Computed values

Hf10MoWCu4 (#65) / BEEF-vdW / density of states within about 0.4 eV of the Fermi level: 0.979 states/eV per atom
VHf2TaC4 (#166), point defect Ti_Hf, 1 out of 8 / HSE12 / density of states within about 0.4 eV of the Fermi level: 0.238 states/eV per atom
Sc2CuSi3 (#69), point defect Lu_Sc (next to 2 Cu and 10 Si), 1 out of 12 / HSE06 / density of states within about 0.4 eV of the Fermi level: 0.256 states/eV per atom
FeNiAl2 (#123), point defect Au_Ni, 1 out of 8 / HISS / density of states within about 0.4 eV of the Fermi level: 0.195 states/eV per atom
GaSn2Sb (#122), point defect Pb_Ga, 1 out of 8 / BEEF-vdW / density of states within about 0.4 eV of the Fermi level: 0.194 states/eV per atom
CsScUSe5 (Cmcm) / r2SCAN / density of states within about 0.4 eV of the Fermi level: 0.205 states/eV per atom / spin polarisation near the Fermi level: 99.42 % / largest spin moment on one atom: 1.988 μB
Pd8Si2S (C2/m) / TM / density of states within about 0.4 eV of the Fermi level: 0.421 states/eV per atom
dizirconium carbide (#164), neutral point defect Zr_i, supercell size: 27 atoms / HISS / density of states within about 0.4 eV of the Fermi level: 0.601 states/eV per atom
AgCu4Sn (F-43m), neutral Cu vacancy, 24-atom cell / MS-PBEl / density of states within about 0.4 eV of the Fermi level: 0.378 states/eV per atom
Ta5Zn (P2/m) / PBEsol / density of states within about 0.4 eV of the Fermi level: 0.962 states/eV per atom
MgZrGa2 (#123), neutral point defect V_Ga, supercell size: 32 atoms / r²SCAN+D3(BJ)-ATM / density of states within about 0.4 eV of the Fermi level: 0.305 states/eV per atom
La3Pt2NiIn3 (#157), neutral point defect V_In, supercell size: 27 atoms / PBEsol (remark: doubtful: the average over energy may be far from the value at the Fermi level itself, and can even change the other way) / density of states within about 0.4 eV of the Fermi level: 0.686 states/eV per atom
Ca2IrRh3 (#166), neutral point defect V_Ir, supercell size: 24 atoms / revTPSS (remark: doubtful: the average over energy may be far from the value at the Fermi level itself, and can even change the other way) / density of states within about 0.4 eV of the Fermi level: 0.981 states/eV per atom
TaW4Ge2Si8 (I4/mmm), As substituting for Ge, 25% As / TM / density of states within about 0.4 eV of the Fermi level: 0.196 states/eV per atom
Hf2WGa3 (R-3m) / N12 / density of states within about 0.4 eV of the Fermi level: 0.539 states/eV per atom
Sr2Pd3Au3Ga2 (#12) / HSE06 / density of states within about 0.4 eV of the Fermi level: 0.332 states/eV per atom
La2Ir3PdAl4 (#115) / HSE06 / density of states within about 0.4 eV of the Fermi level: 0.500 states/eV per atom
Ti3Zn2Ga (#12), point defect Cd_Ga, 1 out of 6 / r²SCAN+D3(BJ) / density of states within about 0.4 eV of the Fermi level: 0.847 states/eV per atom
PdAu9Ag2 (P4/mmm), neutral Au vacancy (site 3 of 4), 24-atom cell / vdW-DF2 / density of states within about 0.4 eV of the Fermi level: 0.292 states/eV per atom
Ti3HfCN3 (#38), point defect Zr_Ti (next to 1 C and 5 N), 8.33% Zr substitution / HSE06 / density of states within about 0.4 eV of the Fermi level: 0.279 states/eV per atom
Mg2Rh5GaB2 (#127), point defect In_Ga, 1 out of 4 / PBEsol / density of states within about 0.4 eV of the Fermi level: 0.289 states/eV per atom
HfZr2Ru3 (#123) / r²SCAN-L / density of states within about 0.4 eV of the Fermi level: 0.323 states/eV per atom
NiCu (#166) / MS-PBEl / density of states within about 0.4 eV of the Fermi level: 0.795 states/eV per atom / spin polarisation near the Fermi level: -45.11 % / largest spin moment on one atom: 0.681 μB
La3Au2Ag3 (#189), neutral point defect Au_Ag, supercell size: 24 atoms / HSEsol / density of states within about 0.4 eV of the Fermi level: 0.605 states/eV per atom
YSc4 (#139) / vdW-DF3-opt1 (remark: doubtful: the result may owe much to the strain of another method's geometry) / density of states within about 0.4 eV of the Fermi level: 1.894 states/eV per atom
Ta2NbMoSe8 (#187), Nb-site vanadium, 1 out of 4 / rVV10 / density of states within about 0.4 eV of the Fermi level: 0.497 states/eV per atom / spin polarisation near the Fermi level: -2.88 % / net spin moment of the cell: 3.711 μB / largest spin moment on one atom: 1.285 μB
Hf4BC3 (#221) / rSCAN / density of states within about 0.4 eV of the Fermi level: 0.248 states/eV per atom
ZrNi2Al5 (#139), point defect Hf_Zr, 1 out of 5 / PBEsol / density of states within about 0.4 eV of the Fermi level: 0.313 states/eV per atom
Zr3AlS (#63), neutral point defect Al_i, supercell size: 30 atoms / r2SCAN / density of states within about 0.4 eV of the Fermi level: 0.570 states/eV per atom
Ti4WIn3 (#123) / PBEsol / density of states within about 0.4 eV of the Fermi level: 0.771 states/eV per atom
WCoNi2 (#139), point defect Al_Ni, 1 out of 18 / r2SCAN / density of states within about 0.4 eV of the Fermi level: 0.738 states/eV per atom
Ca2IrPd3Ga4 (#115) / r²SCAN+SOC / density of states within about 0.4 eV of the Fermi level: 0.405 states/eV per atom